{"compound": "NbN", "space_group": "P-6m2", "system": "Li migration by the vacancy mechanism, on Nb's site, paired with a vacancy of Nb, rich limits set by the pure elements or spontaneous vacancies, ignoring other compounds", "method": "r2SCAN", "remark": "this method missed its lab check; diffusion in real samples may be far faster", "activation energy of diffusion with equilibrium vacancies, Nb-rich [eV]": 5.19, "activation energy of diffusion with equilibrium vacancies, N-rich [eV]": 2.53}
{"compound": "molybdenum monocarbide", "space_group": "P-6m2, hexagonal", "system": "vacancy-assisted Pt migration, at a Mo lattice site with a paired Mo vacancy, rich limits bounded by the pure elements or by spontaneously forming vacancies, no competing compounds included", "method": "optB86b-vdW on r²SCAN geometries", "remark": "the same calculation in r2SCAN missed its lab check; diffusion in real samples may be far faster", "activation energy of diffusion with equilibrium vacancies, Mo-rich [eV]": 8.78, "activation energy of diffusion with equilibrium vacancies, C-rich [eV]": 8.33}
{"compound": "NiAl", "space_group": "Pm-3m", "system": "Y migration by the vacancy mechanism, starting from Y on Ni's site and a vacancy of Ni, whose lowest pair has Y moved to Al's site, rich limits set by the pure elements or spontaneous vacancies, ignoring other compounds", "method": "optB86b-vdW on r²SCAN geometries", "remark": "the same calculation in r2SCAN missed its lab check; may not be converged with the cell's size; an upper bound; diffusion in real samples may be far faster", "activation energy of diffusion with equilibrium vacancies, Ni-rich [eV]": 3.07, "activation energy of diffusion with equilibrium vacancies, Al-rich [eV]": 2.01}
{"compound": "zirconium carbide", "space_group": "Fm-3m, cubic", "system": "vacancy-assisted Pt migration, at a Zr lattice site with a paired Zr vacancy, rich limits bounded by the pure elements or by spontaneously forming vacancies, no competing compounds included", "method": "r2SCAN", "remark": "this method missed its lab check; a lower path may be missing; diffusion in real samples may be far faster", "activation energy of diffusion with equilibrium vacancies, Zr-rich [eV]": 10.41, "activation energy of diffusion with equilibrium vacancies, C-rich [eV]": 9.27}
{"compound": "rhodium silicide", "space_group": "Pnma, orthorhombic", "system": "vacancy-assisted Mo migration, substitutional on the Rh site, paired with a Rh vacancy, b < a < c setting, chemical potentials limited by the elemental phases or spontaneous vacancy formation, competing compounds neglected", "method": "RPBE on r²SCAN geometries", "remark": "the same calculation in r2SCAN missed its lab check; an upper bound; diffusion in real samples may be far faster", "activation energy of diffusion with equilibrium vacancies, Rh-rich [eV]": 5.05, "activation energy of diffusion with equilibrium vacancies, Si-rich [eV]": 3.47}
{"compound": "TiTaN2", "space_group": "I41/amd", "system": "Mn migration by the vacancy mechanism, an ordered alloy, on N's site, paired with a vacancy of N", "method": "r2SCAN", "remark": "this method missed its lab check; a lower path may be missing; diffusion in real samples may be far faster", "activation energy of diffusion with equilibrium vacancies, referenced to N2 [eV]": 3.69}
{"compound": "ScAl", "space_group": "Pm-3m, cubic", "system": "vacancy-assisted Ni migration, at an Al lattice site with a paired Al vacancy, rich limits bounded by the pure elements or by spontaneously forming vacancies, no competing compounds included", "method": "r2SCAN", "remark": "this method missed its lab check; the whole cell distorts, so it may depend on the cell's size; diffusion in real samples may be far faster", "activation energy of diffusion with equilibrium vacancies, Sc-rich [eV]": 2.75, "activation energy of diffusion with equilibrium vacancies, Al-rich [eV]": 3.73}
{"compound": "WSi2", "space_group": "I4/mmm", "system": "Os migration by the vacancy mechanism, on W's site, paired with a vacancy of W, rich limits set by the pure elements or spontaneous vacancies, ignoring other compounds", "method": "r2SCAN", "remark": "this method missed its lab check; may not be converged with the cell's size; an upper bound; diffusion in real samples may be far faster", "activation energy of diffusion with equilibrium vacancies, W-rich [eV]": 10.01, "activation energy of diffusion with equilibrium vacancies, Si-rich [eV]": 9.07}